Simulation summary

- monoclinic KEuCr2O8 (space group C2/m, monoclinic): r²SCAN pressure coefficient of the band gap dE_g/dP 14.5 meV/GPa, calculated bandgap volume deformation potential α_V -0.22 eV, calculated derivative of the smallest direct gap with respect to ln V -0.51 eV, slope of ln(magnetic moment) vs. ln(volume) -0.01, bulk modulus under hydrostatic loading 15.3 GPa
- Li4Ga3Si3O12Br sodalite: r²SCAN pressure coefficient of the band gap dE_g/dP 74.3 meV/GPa, calculated bandgap volume deformation potential α_V -4.39 eV, calculated derivative of the smallest direct gap with respect to ln V -4.51 eV, bulk modulus under hydrostatic loading 59.2 GPa
- triclinic ZnIn2CrO6 (space group P1, triclinic): r2SCAN+U pressure coefficient of the band gap dE_g/dP -10.7 meV/GPa, calculated bandgap volume deformation potential α_V 1.52 eV, slope of ln(magnetic moment) vs. ln(volume) 0.28, bulk modulus under hydrostatic loading 142 GPa
- AgMgZnF6 (space group C2/c): r²SCAN pressure coefficient of the band gap dE_g/dP -35.7 meV/GPa, calculated bandgap volume deformation potential α_V 2.51 eV, calculated derivative of the smallest direct gap with respect to ln V 2.47 eV, slope of ln(magnetic moment) vs. ln(volume) 0.09, bulk modulus under hydrostatic loading 70.3 GPa
- tetragonal InPS4 (space group I-4, tetragonal): r²SCAN pressure coefficient of the band gap dE_g/dP -17.1 meV/GPa, calculated bandgap volume deformation potential α_V 0.37 eV, calculated derivative of the smallest direct gap with respect to ln V -0.04 eV, bulk modulus under hydrostatic loading 21.5 GPa
- Sr2WN3 (space group P-1): r²SCAN pressure coefficient of the band gap dE_g/dP -11.7 meV/GPa, calculated bandgap volume deformation potential α_V 1.01 eV, calculated derivative of the smallest direct gap with respect to ln V 1.11 eV, bulk modulus under hydrostatic loading 86.3 GPa
- rhombohedral Cu6Hg3Sb4S12 (space group R3, rhombohedral): r²SCAN pressure coefficient of the band gap dE_g/dP 49.8 meV/GPa, calculated bandgap volume deformation potential α_V -2.91 eV, calculated derivative of the smallest direct gap with respect to ln V -2.91 eV, bulk modulus under hydrostatic loading 58.4 GPa
- MgAgAs-type TmAuSn: r²SCAN (remark: 4f levels left out) pressure coefficient of the band gap dE_g/dP 7.7 meV/GPa, calculated bandgap volume deformation potential α_V -0.73 eV, calculated derivative of the smallest direct gap with respect to ln V -8.35 eV, bulk modulus under hydrostatic loading 94.9 GPa